First-principles data

With r²SCAN, we obtain for a random hcp Ru0.833W0.167 alloy a cell parameter a of 2.727 Å, a lattice constant c of 4.316 Å, a mean nearest-neighbour Ru-Ru distance of 2.697 Å, an average Ru-W nearest-neighbor distance of 2.697 Å and a mean nearest-neighbour W-W distance of 2.797 Å.
With r2SCAN on r2SCAN+rVV10 geometries, we obtain for reacted XeF2 (split into FXe (on O) and F (on Si)) on dehydrated a-SiO2 (strained, exposed Si sites, 1.4 free OH nm⁻²) (coverage = 0.69/nm2) (remark: one small patch, and a learned potential made the glass; the surface is metastable, as it has a lower form; other products may be lower) an adsorbate-induced VL shift vs. the surface before adsorption of -0.02 eV.
Calculations on gaseous GaCl(NEt2)⁻ (singlet, anion of: chloro(diethylamido)gallium) with ωB97X-D3(BJ) yield a Ga–Cl separation of 2.409 Å, a Ga–N separation of 1.937 Å and a chlorine–gallium–nitrogen angle of 96 degrees.
With rev-vdW-DF2, we obtain for an ordered monolayer of the alcohol C8H18O (R-OH → RO* + H*, R = octyl, H* on a surface anion) on bare Cu2O(111) (3.23 molecules per nm², 1 per cell) (remark: this kind of calculation missed its lab check; such changes were mostly too negative; a non-stoichiometric surface may be more stable; protons moved, so the layer isn't quite the equation's product; includes a rearrangement of the surface) a ΔWF upon coating (vacuum-level offset, band bending not included) of -1.89 eV.
With DD-r2SCAN, we obtain for Ga-site K in wurtzite gallium(III) nitride (lowest-energy configuration for each charge state) (remark: the spin is unsure; not checked against measurements) a (0/−) thermodynamic transition level above the valence band edge of 1.49 eV, a ∂(ε(0/-1) − E_VBM)/∂P of -1 meV/GPa and a pressure coefficient of the (0/-1) transition level relative to the conduction band, as depth below the CBM of 38 meV/GPa.
With rev-vdW-DF2, we obtain for scission of surface-bound CH3NH2 into surface-bound CH3 and NH2 on the N/Ti termination of TiN(100) (remark: not checked against measurements) a reaction energy at infinite separation of the adsorbed species of 0.29 eV.
Calculations on Si-site Ga in β-silicon nitride (total magnetization (μB): 1 for q = 0, 0 for q = -1) with HISS + one-dimensional multiphonon theory with HSE06 coupling (remark: from an extrapolated curve; near or past the s-wave limit, so it only shows fast capture; such values missed their lab check badly, and real capture can be far faster) yield a direct multiphonon-emission cross section for valence-band hole capture at 300 K, q = -1 of 2.1e-13 cm².
With RPBE, we obtain for cubic Si (silicon) (No. 227) (under uniaxial tension along [211], all other stress components relaxed) a tensile stress (true) at 15% extension of 17.6 GPa, a tensile stress (true) at 17.5% extension of 18.7 GPa, a tensile stress (true) at 20% extension of 19.1 GPa, a tensile stress (true) at 22.5% extension of 18.8 GPa and a tensile stress (true) at 25% extension of 17.1 GPa.
Calculations on the aqueous cleavage of the Si-O bond of Si(CH3)3-OSiH3 (a cluster model of a low-k organosilicate) by water (helped by NH4⁺) (reactants plus 3 explicit H2O, etchant conc. 1 M, direct non-adduct route) with r2SCAN-D4/SMD//B3LYP-D4 (remark: this method missed its lab check) yield a ΔG(separated reactants → reactant complex) at 25 °C of 28.3 kJ/mol, a Gibbs energy of the transition state relative to the separated reactants (Si-O forms, Si-O breaks and H transfer, 25 °C) of 117.4 kJ/mol and a ΔG_PC relative to isolated reactants (T = 25 °C) of 34.2 kJ/mol.
With r²SCAN, we obtain for Si impurity at the hcp Ru (10-12)[1-210] symmetric tilt GB (dopant on Ru site, 1.46 dopant atoms/nm²) a closest Si-Ru approach of 2.50 Å, a silicon solute charge by Bader partitioning of 0.51 e and a normal expansion relative to the clean grain boundary of -0.04 Å.
With r2SCAN+rVV10, we obtain for a Si dangling bond (three Si back-bonds) near the interface of SiO2 on Si0.75Ge0.25(001) coherently strained to Si (0.8 Å into the Si0.75Ge0.25 from interface 2, total charge 0, reaction: Si• + HF → Si-F + H) (remark: one path at one site in one model; the released atom ends up bonded, not free; the products have a lower arrangement; not checked against measurements) an energy change from the isolated neutral dangling bond and gaseous HF to the final state of -0.63 eV.
Calculations on a freestanding [100]-oriented nanowire, 0.76 nm in diameter, of cubic W (tungsten) (No. 229) (longitudinal transport at 300 K, 9 atoms per period) with r²SCAN (remark: not checked against measurements) yield a Sharvin conductance of 12.9 G₀, a specific ballistic conductance G_b/A of 2.20 ×10¹⁵ S/m², a ratio of ballistic conductance per cross-sectional area to that of the bulk of 2.51 and a conductivity ratio σ/σ_bulk assuming equal, constant relaxation times of 1.92.
Calculations on Sn-doped brookite TiO2 (6 Sn on Ti sites per 8 f.u.) (one quasi-random cell, stress-free, space group Pc) with HSE06 on r2SCAN+rVV10 geometries (remark: not checked against measurements; the brookite cell's phonons weren't tested) yield a calculated energy gap of 4.3 eV.
Calculations on the gas-phase dissociative electron attachment e⁻ + ZrCl2Br2 → ZrCl2Br⁻ + Br with B2GP-PLYP-D3(BJ)//ωB97X-D3(BJ) (remark: not checked against measurements; a ground state's spin is unsure) yield a thermochemical reaction threshold ΔE(0 K) of 2.99 eV.
Calculations on Cu at an interstitial site in α-aluminum trifluoride with r2SCAN with HSE06 band edges (remark: a lower state may be missing; less sure for a partly filled d or f shell; an unsure finite-size correction; the host's gap may be too narrow) yield a (2+/+) thermodynamic transition level above the valence band edge of 2.86 eV and a (2+/+) thermodynamic transition level below the conduction band edge of 7.65 eV.
With r²SCAN, we obtain for N on O's site next to W on Hf's site in HfZrO4 (Pc) (polar orthorhombic phase, Hf and Zr in alternate (001) planes, charge +1, on the O site with 2 Hf at 2.04 to 2.13 Å and 1 Zr at 2.17 Å) (remark: such values missed their lab check, which had only other elements) an initial-state chemical shift of the zirconium 3d binding energy for one atom 3.0 Å from the centre of the defect, referenced to the perfect lattice of 0.14 eV and an initial-state chemical shift of the zirconium 3d binding energy for one atom 3.5 Å from the centre of the defect, referenced to the perfect lattice of 0.32 eV.
With PBE0-D3(BJ), we obtain for the gas-phase reaction Ru(MeCp)2 → Ru(MeCp) + MeCp (remark: not checked against measurements) a reaction enthalpy Δ_rH at T = 298 K of 565.5 kJ/mol and a Δ_rS(298 K, 1 bar) of 232 J/(mol K).
With r²SCAN, we obtain for an O atom (bonded to 1 In, 1 Ga and 2 Zn at 1.84 to 2.16 Å) in amorphous InGaZnO4 (cooled at 270 K/ps) (defect-free, quenched sample 5) (remark: such values missed their lab check; a learned potential made the glass) a ¹⁷O NMR quadrupolar coupling parameter C_Q of -2.60 MHz and a quadrupolar asymmetry of 0.46.
Calculations on Si-site Be in 4H-silicon carbide (4H, hexagonal silicon site, -2 charge state, defect density 1e20 cm⁻³, electron-phonon scattering neglected) with PBEsol (partly with r2SCAN force constants) + T-matrix and Boltzmann transport (remark: the same calculation in r2SCAN missed its lab check on dopants that give free carriers; the defect's scattering is probably a little low; the change in the bonds probably reaches beyond the atoms calculated) yield an average rate of phonon scattering by defects at 2 THz from bond-stiffness changes alone of 0.032 ns⁻¹, an average rate of phonon scattering by defects at 3 THz from bond-stiffness changes alone of 0.18 ns⁻¹, an average rate of phonon scattering by defects at 4 THz from bond-stiffness changes alone of 0.63 ns⁻¹, an average rate of phonon scattering by defects at 6 THz from bond-stiffness changes alone of 5.6 ns⁻¹, an average rate of phonon scattering by defects at 8 THz from bond-stiffness changes alone of 56 ns⁻¹ and an average rate of phonon scattering by defects at 12 THz from bond-stiffness changes alone of 85 ns⁻¹.
With r2SCAN+rVV10, we obtain for the reaction Si-N + HF → Si-F + H-N of one molecule with one Si-N bond in a-SiCN:H with 21 at.% H (modeled as Si46N32C26H28) (reaction at one 1.79 Å bond selected for a low product state, where the attacked Si has 1 H and 3 N ligands and the departing N binds 3 Si at 89° and 120° to that bond) (remark: the glass is a bond-switching model; this glass's gap and easiest reactions may be those of defects) a ZPVE contribution to the reactant-complex energy (w.r.t. the infinitely separated molecule and glass) of 0.07 eV and a ZPE correction to ΔE_rxn (relative to the separated gas molecule and glass) of 0.12 eV.
Calculations on aqueous complex formation ([Sr(H2O)9]^2+ + C2H3O2^- = [Sr(C2H3O2)(H2O)8]^+ + H2O) (ligand, in any protonation state: acetate) with LC-ωPBE-D3(BJ)/SMD//B3LYP-D4 with no outer waters (remark: the same calculation in ωB97M-V/SMD missed its lab check; the method's mean absolute error on like measurements is 8.8 log units) yield a common logarithm of the equilibrium binding constant at 25 °C of 2.1.
Calculations on the reaction CF3C(O)2CHC(O)CF(O)O* → CF3C(O)2CHC(O)CFO* + O* on Cu(111) with harmonic transition-state theory on r2SCAN+rVV10//rev-vdW-DF2 (remark: the same calculation in rev-vdW-DF2 missed its lab check on barriers) yield a 200 °C forward rate constant, log10(k/s⁻¹) of 10.3, a 300 °C forward rate constant, log10(k/s⁻¹) of 10.7, a 400 °C forward rate constant, log10(k/s⁻¹) of 11.1 and a log10 of the reverse rate constant in s⁻¹ at 300 °C, per site at unit coverages of 6.0.
Calculations on the bcc Mo(110) / L12 Al3Lu(111) junction (listed from the bottom up, matched at 18:4 surface cells, strained by up to 2.3%, close-packed rows parallel) with r²SCAN (remark: an idealized interface) yield an interfacial layer separation between the bottom Mo and the top Al3Lu of 2.32 Å, a nearest-neighbour Mo–Al distance from the lower Mo to the upper Al3Lu of 2.67 Å and a nearest-neighbour Mo–Lu distance from the lower Mo to the upper Al3Lu of 2.86 Å.
Calculations on an H atom (neighbours In at 1.87 Å (which has 4 O), In at 2.06 Å (4 O), Zn at 2.21 Å (3 O); nearest O at 2.64 and 2.67 Å) at an O vacancy holding one H (charge +1; as H on metal; the missing O was bonded to 2 In and 1 Zn; nearest metals In at 2.0 Å, Zn at 2.1 Å, In at 2.1 Å, Ga at 3.5 Å and In at 3.5 Å) in amorphous 4:2:3 indium-gallium-zinc oxide with r²SCAN (remark: such values missed their lab check, which had only other elements; a learned potential made the glass) yield a ²H C_Q of 0.036 MHz and a quadrupolar asymmetry of 0.76.